DFT results

Crystal & Space group & Method & Result & observed \\
\hline
Y$_{3}$MgIn$_{2}$ & Cmmm, No. 65 & DFT-r2SCAN & intraband plasma frequency Ω$_{p}$ 3.0 eV; Fermi velocity v$_{F}$ (rms) 0.41 ×10⁶ m/s; D(E$_{F}$) including both spins 0.57 per eV per atom; electron-phonon coupling parameter λ$_{ep}$ 0.22; electron-phonon coupling parameter for transport 0.27; median phonon energy weighted by α_tr²F(ω)/ω 12 meV & - \\
SrPdIn & Pnma, No. 62 & DFT-r2SCAN & ω$_{p}$ (E ∥ a) 3.4 eV; ħω_p,b 4.9 eV; plasma energy along the c axis 3.0 eV & - \\
HfNiAu & I4mm, No. 107 & DFT-r2SCAN & intraband plasma frequency Ω$_{p}$ 4.4 eV; Fermi velocity v$_{F}$ (rms) 0.59 ×10⁶ m/s; D(E$_{F}$) including both spins 0.34 per eV per atom; electron-phonon coupling parameter λ$_{ep}$ 0.22; electron-phonon coupling parameter for transport 0.23; median phonon energy weighted by α_tr²F(ω)/ω 15 meV & - \\
YCu$_{4}$Al$_{8}$ & I4/mmm, No. 139 & DFT-r2SCAN & intraband plasma frequency Ω$_{p}$ 4.5 eV; Fermi velocity v$_{F}$ (rms) 0.69 ×10⁶ m/s; logarithmic average phonon frequency ω$_{log}$ 23 meV; ħω̄_2 28 meV; λ⟨(ħω)²⟩ 190 meV²; λ-weighted median phonon energy 22 meV & - \\
Hf$_{3}$Cu$_{4}$Si$_{2}$ & P$\bar{6}$2m, No. 189 & PBEsol+SOC & intraband plasma frequency Ω$_{p}$ 2.3 eV; Fermi velocity v$_{F}$ (rms) 0.27 ×10⁶ m/s; D(E$_{F}$) including both spins 0.41 per eV per atom; electron-phonon coupling parameter λ$_{ep}$ 0.29; electron-phonon coupling parameter for transport 0.31; median phonon energy weighted by α_tr²F(ω)/ω 16 meV & - \\
GaAl$_{2}$C & P6$_{3}$/mmc, No. 194 & DFT-r2SCAN & intraband plasma frequency Ω$_{p}$ 5.6 eV; Fermi velocity v$_{F}$ (rms) 1.05 ×10⁶ m/s; logarithmic average phonon frequency ω$_{log}$ 11 meV; ħω̄_2 19 meV; λ⟨(ħω)²⟩ 240 meV²; λ-weighted median phonon energy 8.6 meV & - \\
C40 NbSi2 & P6222 & DFT-r2SCAN & intraband plasma frequency Ω$_{p}$ 3.5 eV; Fermi velocity v$_{F}$ (rms) 0.45 ×10⁶ m/s; D(E$_{F}$) including both spins 0.33 per eV per atom; electron-phonon coupling parameter λ$_{ep}$ 0.36; electron-phonon coupling parameter for transport 0.34; median phonon energy weighted by α_tr²F(ω)/ω 28 meV & plasma energy = 2.3 eV (optical) \\
Sc4Bi3Te & Cmmm & PBEsol+SOC & ω$_{p}$ (E ∥ a) 3.4 eV; ħω_p,b 3.4 eV; plasma energy along the c axis 3.4 eV & - \\
ScIr2In & P4/mmm & PBEsol+SOC & intraband plasma frequency Ω$_{p}$ 2.9 eV; Fermi velocity v$_{F}$ (rms) 0.53 ×10⁶ m/s; logarithmic average phonon frequency ω$_{log}$ 13 meV; ħω̄_2 17 meV; λ⟨(ħω)²⟩ 28 meV²; λ-weighted median phonon energy 13 meV & - \\
NiPtCuGa & Pmmm, No. 47 & PBEsol+SOC & intraband plasma frequency Ω$_{p}$ 3.7 eV; Fermi velocity v$_{F}$ (rms) 0.48 ×10⁶ m/s; logarithmic average phonon frequency ω$_{log}$ 14 meV; ħω̄_2 16 meV; λ⟨(ħω)²⟩ 41 meV²; λ-weighted median phonon energy 14 meV & - \\
Ba$_{3}$Zn$_{2}$Si$_{4}$ & C2/m, No. 12 & DFT-r2SCAN & intraband plasma frequency Ω$_{p}$ 2.0 eV; Fermi velocity v$_{F}$ (rms) 0.39 ×10⁶ m/s; logarithmic average phonon frequency ω$_{log}$ 16 meV; ħω̄_2 21 meV; λ⟨(ħω)²⟩ 120 meV²; λ-weighted median phonon energy 17 meV & - \\
scandium monogermanide (ScGe) & Cmcm, No. 63 & DFT-r2SCAN & intraband plasma frequency Ω$_{p}$ 4.0 eV; Fermi velocity v$_{F}$ (rms) 0.50 ×10⁶ m/s; D(E$_{F}$) including both spins 0.47 per eV per atom; electron-phonon coupling parameter λ$_{ep}$ 0.27; electron-phonon coupling parameter for transport 0.31; median phonon energy weighted by α_tr²F(ω)/ω 22 meV & - \\
LaZn2 & Imma & DFT-r2SCAN & ω$_{p}$ (E ∥ a) 3.8 eV; ħω_p,b 3.7 eV; plasma energy along the c axis 3.6 eV & - \\
Cu3Au-type TiPt$_{3}$ & - & PBEsol+SOC & intraband plasma frequency Ω$_{p}$ 2.2 eV; Fermi velocity v$_{F}$ (rms) 0.34 ×10⁶ m/s; logarithmic average phonon frequency ω$_{log}$ 16 meV; ħω̄_2 18 meV; λ⟨(ħω)²⟩ 29 meV²; λ-weighted median phonon energy 18 meV & - \\
Ru$_{4}$RhAl$_{5}$ & P4/mmm, No. 123 & DFT-r2SCAN & ω$_{p}$ (E ∥ a) 7.0 eV; plasma energy along the c axis 5.6 eV & - \\
Zr3Ni4Ge4 & Immm & DFT-r2SCAN & ω$_{p}$ (E ∥ a) 2.3 eV; ħω_p,b 1.9 eV; plasma energy along the c axis 0.95 eV & - \\
Pt3Te2 & R32 & PBEsol+SOC & ω$_{p}$ (E ∥ a) 3.5 eV; plasma energy along the c axis 3.5 eV & - \\
DyIr2Si2 & I4/mmm & DFT-r2SCAN & intraband plasma frequency Ω$_{p}$ 4.5 eV; Fermi velocity v$_{F}$ (rms) 0.57 ×10⁶ m/s; D(E$_{F}$) including both spins 0.40 per eV per atom; electron-phonon coupling parameter λ$_{ep}$ 0.35; electron-phonon coupling parameter for transport 0.36; median phonon energy weighted by α_tr²F(ω)/ω 13 meV & - \\
La2O & P4/mmm & DFT-r2SCAN & ω$_{p}$ (E ∥ a) 5.2 eV; plasma energy along the c axis 5.4 eV & - \\
dihafnium sulfide (Hf$_{2}$S) & P6$_{3}$/mmc, No. 194 & DFT-r2SCAN & intraband plasma frequency Ω$_{p}$ 3.0 eV; Fermi velocity v$_{F}$ (rms) 0.41 ×10⁶ m/s; logarithmic average phonon frequency ω$_{log}$ 15 meV; ħω̄_2 19 meV; λ⟨(ħω)²⟩ 110 meV²; λ-weighted median phonon energy 14 meV & - \\
MnFe$_{2}$ & C2/m, No. 12 & DFT-PBEsol & plasma energy of the carriers of each spin 1.7 eV; density of states at the Fermi level per spin 0.44 per eV per atom; λ$_{ep}$ in each spin channel 0.43; λ$_{tr}$ (each spin) 0.44 & - \\
Co$_{2}$AlSi$_{2}$ & P$\bar{3}$m1, No. 164 & DFT-r2SCAN & intraband plasma frequency Ω$_{p}$ 4.5 eV; Fermi velocity v$_{F}$ (rms) 0.58 ×10⁶ m/s; D(E$_{F}$) including both spins 0.28 per eV per atom; electron-phonon coupling parameter λ$_{ep}$ 0.16; electron-phonon coupling parameter for transport 0.17; median phonon energy weighted by α_tr²F(ω)/ω 32 meV & - \\
Y$_{3}$Mg$_{7}$Ru & P6$_{3}$/mmc, No. 194 & DFT-r2SCAN & intraband plasma frequency Ω$_{p}$ 3.0 eV; Fermi velocity v$_{F}$ (rms) 0.42 ×10⁶ m/s; logarithmic average phonon frequency ω$_{log}$ 15 meV; ħω̄_2 18 meV; λ⟨(ħω)²⟩ 90 meV²; λ-weighted median phonon energy 16 meV & - \\
Ir$_{2}$NbAl & P4/mmm, No. 123 & PBEsol+SOC & ω$_{p}$ (E ∥ a) 6.3 eV; plasma energy along the c axis 6.4 eV & - \\